Computed values

Mo4SSe2Te5 in P3m1, neutral Mo vacancy (VMo) (site 1 of 4), 36-atom cell; LDA; calculated energy gap between occupied and unoccupied states: 0.000 eV
silver iodide in P63mc, neutral I vacancy (VI) (site 1 of 2), 32-atom cell; DSH; calculated energy gap between occupied and unoccupied states: 0.000 eV
CsO3Br in R3m, S substituting for Br, 1 in 9; r2SCAN; calculated energy gap between occupied and unoccupied states: 1.915 eV
Cd2HgSeTe2 in P3m1, neutral Hg-on-Cd antisite defect (HgCd) (next to 3 Se and 1 Te), 36-atom cell; r²SCAN+D3(BJ); calculated energy gap between occupied and unoccupied states: 0.067 eV
Zr3Ti2S10 in P-1, Sb incorporated on the S sublattice (SbS) (site 2 of 5), 1 in 20; HSE06+D3(BJ); calculated energy gap between occupied and unoccupied states: 0.000 eV
Pb3Sn2SeTe4 in Cm; PBEsol; calculated energy gap between occupied and unoccupied states: 0.174 eV
RbHgSbSe3 in P21/c, In incorporated on the Hg sublattice (InHg), 1 in 4; HSE06; calculated energy gap between occupied and unoccupied states: 0.000 eV
CdHg6Te7 in R3m; vdW-DF2; calculated energy gap between occupied and unoccupied states: 0.000 eV
Sn4Si4CGe7 in Cm, Ga incorporated on the Sn sublattice (GaSn) (site 3 of 4), 25% Ga; AM05; calculated energy gap between occupied and unoccupied states: 0.000 eV
In5AlP4Sb2 in P1, Ru incorporated on the In sublattice (RuIn) (site 1 of 5), 1 in 20; SG4; calculated energy gap between occupied and unoccupied states: 0.000 eV
RbSnBi in P63mc, neutral Sn vacancy (VSn), 24-atom cell; HSE06; calculated energy gap between occupied and unoccupied states: 0.000 eV
In2CrAlO6 in R3; HSE06; calculated energy gap between occupied and unoccupied states: 3.505 eV; largest local spin magnetic moment μ_spin: 2.604 μB
In2GaP3 in P21, Pb incorporated on the In sublattice (PbIn) (site 2 of 2), 1 in 8; optB88-vdW; calculated energy gap between occupied and unoccupied states: 0.000 eV
Cd5Se3Te2 in Cm, P incorporated on the Te sublattice (PTe) (site 1 of 2), 1 in 6; HISS; calculated energy gap between occupied and unoccupied states: 0.000 eV
Cu3PSe4 in Pmn21, Fe substituting for Cu (site 2 of 2), 1 in 12; PBEsol; calculated energy gap between occupied and unoccupied states: 0.000 eV
Ga5N2PAs2 in Cm, neutral As vacancy (site 2 of 2), 30-atom cell; r²SCAN+D3(BJ) (remark: doubtful: the moment doesn't fit the electron count, so bands are partly filled on this k-mesh); calculated energy gap between occupied and unoccupied states: 0.000 eV
BiSb2Te3 in P-3m1; HSE06+D3(BJ); calculated energy gap between occupied and unoccupied states: 0.021 eV
Sr3Cu2Zn2Sb4 in P-3m1, Cd incorporated on the Cu sublattice (CdCu), 1 in 8; PBEsol; calculated energy gap between occupied and unoccupied states: 0.000 eV
InSbTe2 in R3m, As incorporated on the Te sublattice (AsTe) (site 1 of 2), 1 in 14; MS1; calculated energy gap between occupied and unoccupied states: 0.000 eV
Rb5SrK2Zn4Ge4 in P1, middle pair; PBEsol; calculated energy gap between occupied and unoccupied states: 0.000 eV
Ag2CdSnSTe3 in Cm; HSE06; calculated energy gap between occupied and unoccupied states: 0.643 eV
TiSnPt2S8 in P2/m, neutral S-on-Pt antisite (site 2 of 2), 24-atom cell; HSE06; calculated energy gap between occupied and unoccupied states: 0.042 eV
Cd2Hg2SSe3 in Pm, Br incorporated on the S sublattice (BrS), 1 in 4; optB86b-vdW; calculated energy gap between occupied and unoccupied states: 0.000 eV
Ga4NAs2Sb in I-4, Se incorporated on the Sb sublattice (SeSb), 1 in 4; PBEsol; calculated energy gap between occupied and unoccupied states: 0.000 eV
WMo2S3Se3 in P3m1, neutral S-on-Mo antisite (next to 3 S and 3 Se), 36-atom cell; HSE06+D3(BJ); calculated energy gap between occupied and unoccupied states: 0.324 eV; largest local spin magnetic moment μ_spin: 0.261 μB
NaAuI4O12 in P1, Si incorporated on the I sublattice (SiI) (site 2 of 4), 1 in 8; PBEsol; calculated energy gap between occupied and unoccupied states: 0.182 eV
SrCaCu2F8 in I-4, In incorporated on the Cu sublattice (InCu) (site 2 of 2), 1 in 8; HSE06; calculated energy gap between occupied and unoccupied states: 1.774 eV; total spin moment ms of the cell: 6 μB; largest local spin magnetic moment μ_spin: 0.837 μB
Ga3AlBAs5 in Imm2, Sn substituting for Al, 1 in 5; HSE06; calculated energy gap between occupied and unoccupied states: 0.000 eV
YTlSSe in P63mc, P substituting for S, 1 in 8; LC-ωPBE; calculated energy gap between occupied and unoccupied states: 4.456 eV
ZrTiSe2Te2, neutral Ti-on-Te antisite defect (TiTe) in a sheet, 36-atom cell; HSE06; calculated energy gap between occupied and unoccupied states: 0.249 eV
BaPtTe in P63/mmc, Cu incorporated on the Pt sublattice (CuPt), 1 in 8; HSE06; calculated energy gap between occupied and unoccupied states: 0.000 eV
LaNiBi in F-43m, neutral Bi vacancy (VBi), 24-atom cell; PBEsol (remark: doubtful: the moment doesn't fit the electron count, so bands are partly filled on this k-mesh); calculated energy gap between occupied and unoccupied states: 0.000 eV